Calculated properties

Dy2Fe3Ni in R-3m, No. 166 by DFT-r2SCAN -> crystallographic density D_x 9.44 g/cc, E_compound − E_competing phases 68 meV per atom, total DOS at the Fermi energy 0.69 per eV per atom
HgZn2Te3 in Cc by DFT-r2SCAN -> crystallographic density D_x 6.45 g/cc, E_compound − E_competing phases 6 meV per atom, cohesive energy of the solid 2.14 eV atom⁻¹
Tl2CuBr4 in P4/mmm by DFT-r2SCAN -> crystallographic density D_x 5.40 g/cc, E_compound − E_competing phases 13 meV per atom, cohesive energy of the solid 2.65 eV atom⁻¹
Föppl-structure lithium peroxide by DFT-r2SCAN -> crystallographic density D_x 2.39 g/cc, E_compound − E_competing phases -38 meV per atom, cohesive energy of the solid 3.72 eV atom⁻¹; vs lab value: density = 2.31 g/cm³ (hexagonal, 298 K)